DFT results

* WCoNi2 (I-4m2): DFT (r2SCAN) CIELAB lightness 82, CIE 1976 a* coordinate 0.00, CIE b* -2, C* 2
* La$_{3}$MgCu$_{3}$ (Cmcm): DFT (r2SCAN) CIELAB lightness 84, CIE 1976 a* coordinate -1, CIE b* 9, C* 9
* Y$_{3}$PdAl$_{3}$Sn$_{2}$ (P$\bar{6}$2m): DFT (r2SCAN) CIELAB lightness 75, CIE 1976 a* coordinate 1, CIE b* -3, C* 3
* Y2IrB10 (Pbam): DFT (r2SCAN) CIELAB lightness 66, CIE 1976 a* coordinate -2, CIE b* 1, C* 2